Within DFT (LDA), a parallel bilayer of GaSe-type AlTe on InSe in AbbA BccB stacking (anion positions in capital letters, lowest plane first, strained to remove the lattice mismatch) (remark: not checked against measurements) is found to have a perpendicular distance between facing atomic planes of neighbouring layers of 3.096 Å, an electrostatic potential jump from the vacuum below to the vacuum above of 149.1 mV, an in-plane rigid-layer mode frequency of 14.4 1/cm and a layer-breathing mode (LBM) frequency for rigid layers of 25.3 1/cm.
Within r2SCAN+rVV10, the reaction O-H* + Si2Cl6 → O-Si(SiCl3)Cl2* + HCl (first ligand exchange; SiCl3 = trichlorosilyl) on amorphous SiO2 with 4.1 OH per nm² (1.45 nm² cell) (remark: this method missed its lab check on barriers; one patch of a glass that a learned potential made) is found to have an activation barrier from the adsorbed state of 0.86 eV, an ETS relative to separated reactants of 0.08 eV, a reverse barrier from the adsorbed products of 1.02 eV and an overall kinetic barrier for reaction and desorption (largest cumulative climb between any state and a later one) of 0.86 eV.
Within r2SCAN-D4//ωB97X-D3(BJ), gas-phase SnF(OH)₂⁺ production via e⁻ + SnF(OH)₃ → SnF(OH)₂⁺ + OH + 2e⁻ (remark: not checked against measurements) is found to have a thermodynamic energy threshold E_thr at 0 K of 12.28 eV.
Within rev-vdW-DF2, atomic Cl adsorbed on Si-terminated C49-TiSi2(021) (axes a < c < b) is found to have a shortest interfacial Cl–Si bond, adsorbate Cl to surface Si of 2.18 Å and a shortest interfacial Cl–Ti bond, adsorbate Cl to surface Ti of 2.57 Å.
Within r2SCAN+rVV10, the reaction MoCl5 → MoCl4* + Cl* at a full inhibitor layer of aniline (bound by aniline → C6H6N* + H*; 1.7 per nm²), less one molecule per cell, on bare amorphous HfO2 (1.19 nm² cell) (remark: one patch of a glass that a learned potential made; the reference layer relaxed to a lower form) is found to have a transition-state Mo–O distance (reacting atoms) of 2.85 Å, a transition-state Cl–Hf distance (reacting atoms) of 2.55 Å, a transition-state Mo–Cl distance (reacting atoms) of 2.51 Å and a transition-state O–Hf distance (reacting atoms) of 2.07 Å.
interstitial O in amorphous In-Ga-Zn oxide (In:Ga:Zn = 3:1:1) (mean over sites, Fermi level at the conduction band minimum, against ½O2) was studied in DFT (r2SCAN) (remark: a learned potential made the glass; not checked against measurements, and a related check on crystals missed), where its defect formation energy, q = 0 equals 0.67 eV and its defect formation energy, q = -2 equals -0.30 eV.
Within DFT (r2SCAN), Ga-doped wurtzite Al₀.₇₅Sc₀.₂₅N with Ga on 25% of cation sites (fully relaxed, single Al₂₄Sc₁₂Ga₁₂N₄₈ SQS, single domain) (remark: not checked against measurements) is found to have an e33 piezoelectric coefficient of 1.84 C m⁻², an e31 piezoelectric coefficient of -0.62 C m⁻², an e15 piezoelectric coefficient of -0.27 C m⁻² and an effective piezoelectric stress coefficient e31,f of a clamped film of -1.48 C m⁻².
Within rev-vdW-DF2//r2SCAN+rVV10, the reaction Co* + 2 Cl* + 2 pyridine(g) → CoCl2(py)2(g) (py = pyridine) at the added Co atom (originally bonded to 4 Cl) on CoCl₂(10-14) with one added CoCl₂ unit (cell area 1.49 nm²) (remark: not checked against measurements) is found to have a net reaction energy per atom removed of -1.19 eV.
Ru(cymene)(chd) adsorbed on Ru(0001) (chd: 1,3-cyclohexadiene, cymene: p-cymene) was studied in rev-vdW-DF2 (remark: this method missed its lab check), where its adsorption energy E_ads (negative = bound) equals -1.84 eV and its E_form (ref. Ru(s), CH₄(g), H₂(g)) equals 14.04 eV.
Within RPBE//rev-vdW-DF2, the reaction NH3* + F* → NH2* + HF* on Si-terminated TaSi2(10-12) (remark: the saddle is mainly another motion than the bond's breaking) is found to have an activation barrier from reactants adsorbed at infinite separation of 1.17 eV.
LiIrB (No. 70) (crystal structure from r²SCAN, cell edges a, b, c in order of increasing length) was studied in DFT (PBEsol), where its ballistic-limit conductance per cross-sectional area, current crossing the (111) plane equals 0.139 ×10¹⁵ S/m².
Within ωB97M-V/C-PCM//B3LYP-D4, the H₃PO₄-assisted Si-O hydrolysis step in aqueous etching of SiO₂ (modeled by the Si(OSiH₃)₂Cl-OSiH₃ cluster) (3 additional explicit waters, etchant concentration 1 mol/L, associative mechanism, alternative to the lowest-energy path located) (remark: this method missed its lab check; a structure keeps a stray imaginary mode) is found to have a ΔG‡(25 °C, largest rise from reactants or any earlier minimum) of 82.3 kJ/mol.
The reaction Zr(CH3)* + F* + Al(CH3)3(g) → Zr(CH3)2* + AlF(CH3)2(g) at a top Zr atom (originally bonded to 6 F) on beta-ZrF₄ (-111) (cell area 1.80 nm²) was studied in HSE06-D3(BJ)//r2SCAN+rVV10 (remark: not checked against measurements), where its reaction energy of the ligand's uptake equals 0.61 eV.
gaseous Te(NHMe)2 (name: bis(methylamido)tellurium) was studied in binary-encounter-Bethe (BEB) theory on Hartree-Fock orbitals with an ωB97M-V threshold (remark: not checked against measurements), where its maximum total electron-impact ionization cross section equals 15.2 Å² and its electron kinetic energy at the ionisation cross-section peak (E_peak) equals 69 eV.
Within harmonic transition-state theory on r2SCAN+rVV10//rev-vdW-DF2, the reaction ring-C6* → chain-C6* on Si-terminated CoSi2(111) (chain-C6: a chain of bare carbon atoms, ring-C6: a ring of bare carbon atoms) (remark: the same calculation in rev-vdW-DF2 missed its lab check on barriers) is found to have a decadic logarithm of the forward rate coefficient in s⁻¹ at 200 °C of 8.0, a decadic logarithm of the forward rate coefficient in s⁻¹ at 300 °C of 8.9 and a decadic logarithm of the forward rate coefficient in s⁻¹ at 400 °C of 9.6.
Within r2SCAN on r2SCAN+rVV10 geometries, a polar o-phase (Pca21) Hf₀.₅Zr₀.₅O₂ (001) film with 6 layers of metal ions and vacuum on both sides (polar axis c, Hf and Zr in alternate planes, 1×2 cell, with 2 × (OH⁻ added on the positive face and H⁺ added on the negative face), doped with 2 Gd for Hf and 1 O vacancy per 53 Å² cell, dopants in the outermost cation layer at the polarization's negative face) (remark: not checked against measurements; sensitive to the arrangement of H) is found to have a Δ[E_vac(+P face) − E_vac(−P face)] on doping of -0.44 eV.
Within rev-vdW-DF2, the band of the bend of OH bonded to two Al (the highest in wavenumber of 3 such; one mode per cell) at the reacting site after the step O-H* + SiMe3Cl → O-SiMe3* + HCl on hydroxylated (0001) surface of α-Al₂O₃ at a bridging OH coverage of 15.3 nm⁻² (simulation cell of 1.4 nm²) (remark: not checked against measurements; the product may have lower forms) is found to have an IR intensity per cell with the field normal to the surface of 7.8 km/mol.
the elementary step SiFI₂* + * → SiI₂* + F* on tetragonal WSi₂(112) with Si termination was studied in harmonic transition-state theory on rev-vdW-DF2 (remark: this method missed its lab check on barriers; the surface itself rearranges), where its decadic logarithm of the forward rate coefficient in s⁻¹ at 200 °C equals 3.1, its decadic logarithm of the forward rate coefficient in s⁻¹ at 300 °C equals 4.7 and its decadic logarithm of the forward rate coefficient in s⁻¹ at 400 °C equals 5.9.
Within HSE06 ΔSCF on r2SCAN geometries, an O atom (neighbours Ga at 1.89 Å (which has 5 O), Ga at 1.92 Å (4 O), In at 2.26 Å (6 O), In at 2.26 Å (5 O)) in a-InGaO (In:Ga = 1:1) (non-defective cell, melt-quench realization 4) (remark: not checked against measurements; a learned potential made the glass) is found to have a XPS chemical shift ΔEb of the O 1s level relative to its mean in the defect-free film of 0.83 eV.
the aqueous cleavage of the Si-N bond of Si(NHSiH3)2F-NHSiH3 (a cluster model of silicon nitride) by acid hydrolysis with H3O⁺ (3 further explicit waters, etchant at 1 mol/L, associative path) was studied in ωB97M-V/SMD//B3LYP-D4 (remark: this method missed its lab check), where its Gibbs free energy of the reactant complex relative to the separated reactants at 25 °C equals 35.0 kJ/mol, its ΔG‡(TS1) vs. separated reactants (Si–O formation, 25 °C) equals 46.6 kJ/mol, its Gibbs free energy at 25 °C of adduct intermediate Int1 referenced to the infinitely separated reactants equals 23.9 kJ/mol, its Gibbs free energy of the second transition state (H transfer) relative to the separated reactants at 25 °C equals 41.0 kJ/mol, its ΔG of the second intermediate vs. separated reactants (adduct, 25 °C) equals 24.0 kJ/mol and its Gibbs free energy of TS3 (H transfer) relative to the separated reactants at 25 °C equals 38.1 kJ/mol.
the gas-phase dissociative electron attachment e⁻ + AlH2(nBu) → AlH2 + nBu⁻ was studied in PBE0-D3(BJ)//ωB97X-D3(BJ) (remark: not checked against measurements), where its thermodynamic energy threshold E_thr at 0 K equals 3.34 eV.
One Ar atom in low-k organosilicate glass (SiCOH) with a 1:1 CH3:Si ratio (Si₂₂C₂₂O₃₃H₆₆ supercell) (at the TS, bottleneck of one cell, d(center–nearest atom) = 2.17 Å in the unperturbed host, guest–host d_min = 2.64 Å for Ar···H) was studied in r2SCAN+rVV10 (remark: the glass is a bond-switching model), where its harmonic vibrational frequency of the guest's highest mode with the glass atoms frozen equals 140 1/cm and its 2nd highest harmonic vibrational wavenumber of the guest in the rigid glass equals 80 1/cm.
Within DFT (r2SCAN), H substituting for C in boron carbide (B₄C) (No. 8) (substitutional site 2a, coordination number 4 with B ligands, mean bond length at the site 1.56 Å) is found to have a QTAIM charge of the H atom with the defect in the +1 charge state of -0.72 e, a QTAIM charge of the H atom with the defect in the 0 charge state of -0.77 e and a QTAIM charge of the H atom with the defect in the -1 charge state of -0.62 e.
an isolated neutral Y–Sn atom pair (lowest state identified, atoms colliding head-on, vs. initial relative kinetic energy) was studied in scalar-relativistic ωB97M-V (remark: not checked against measurements), where its r_min(E = 1000 eV) equals 0.696 Å and its r_min(E = 3000 eV) equals 0.490 Å.